{"formula": "CaLaPS", "sg": "R3m", "xc": "r2SCAN+rVV10", "average Ca Bader charge [e]": 1.49, "average La Bader charge [e]": 1.77, "average P Bader charge [e]": -1.80, "average S Bader charge [e]": -1.45}
{"formula": "La5RhGa2", "sg": "Pbam, #55", "xc": "r2SCAN", "average La Bader charge [e]": 1.08, "average Rh Bader charge [e]": -1.97, "average Ga Bader charge [e]": -1.72}
{"formula": "RhTi4S8", "sg": "C2/m", "xc": "r2SCAN", "average Rh Bader charge [e]": 0.52, "average Ti Bader charge [e]": 1.78, "average S Bader charge [e]": -0.95}
{"formula": "Y2Zn2Sn", "sg": "P4/mbm, #127", "xc": "r2SCAN", "average Y Bader charge [e]": 1.54, "average Zn Bader charge [e]": -1.02, "average Sn Bader charge [e]": -1.03}
{"formula": "La4ScS7", "sg": "Cm", "xc": "r2SCAN+rVV10", "average La Bader charge [e]": 1.86, "average Sc Bader charge [e]": 1.83, "average S Bader charge [e]": -1.32}
{"formula": "TiCoGa2", "sg": "Cmcm, #63", "xc": "r2SCAN", "average Ti Bader charge [e]": 1.38, "average Co Bader charge [e]": -0.88, "average Ga Bader charge [e]": -0.25}
{"formula": "CsTl2SbBr6", "sg": "R3, #146", "xc": "r2SCAN+rVV10", "average Cs Bader charge [e]": 0.85, "average Tl Bader charge [e]": 0.69, "average Sb Bader charge [e]": 1.45, "average Br Bader charge [e]": -0.61}
{"formula": "La4Bi2O", "sg": "I4/mmm, #139", "xc": "r2SCAN+rVV10", "average La Bader charge [e]": 1.26, "average Bi Bader charge [e]": -1.80, "average O Bader charge [e]": -1.43}
{"formula": "Mn3Pd12Al", "sg": "P4/mmm", "xc": "r2SCAN", "average Mn Bader charge [e]": 0.97, "average Pd Bader charge [e]": -0.39, "average Al Bader charge [e]": 1.76}
{"formula": "ZnNiAs2O7", "sg": "P2_1/c, #14", "xc": "r2SCAN+U", "average Zn Bader charge [e]": 1.46, "average Ni Bader charge [e]": 1.42, "average As Bader charge [e]": 2.87, "average O Bader charge [e]": -1.23}
{"formula": "La10Y9S27", "sg": "C2/m", "xc": "r2SCAN", "average La Bader charge [e]": 1.86, "average Y Bader charge [e]": 2.01, "average S Bader charge [e]": -1.36}
{"formula": "Mg2ScPaS6", "sg": "R3, #146", "xc": "r2SCAN", "average Mg Bader charge [e]": 1.71, "average Sc Bader charge [e]": 1.91, "average Pa Bader charge [e]": 2.39, "average S Bader charge [e]": -1.29}
{"formula": "AgPt2F11", "sg": "I4/mcm", "xc": "r2SCAN", "average Ag Bader charge [e]": 1.11, "average Pt Bader charge [e]": 2.27, "average F Bader charge [e]": -0.51}
{"formula": "Ag4SeF", "sg": "P21/m", "xc": "r2SCAN", "average Ag Bader charge [e]": 0.32, "average Se Bader charge [e]": -0.51, "average F Bader charge [e]": -0.75}
{"formula": "C14H11F6N2OP", "sg": "P-1, #2", "xc": "r2SCAN+rVV10", "average C Bader charge [e]": 0.23, "average H Bader charge [e]": 0.15, "average P Bader charge [e]": 4.00, "average O Bader charge [e]": -1.23, "average N Bader charge [e]": -1.36, "average F Bader charge [e]": -0.83}
{"formula": "La3AgGeS7", "sg": "P6_3, #173", "xc": "r2SCAN", "average Ag Bader charge [e]": 0.25, "average La Bader charge [e]": 1.95, "average Ge Bader charge [e]": 1.44, "average S Bader charge [e]": -1.08}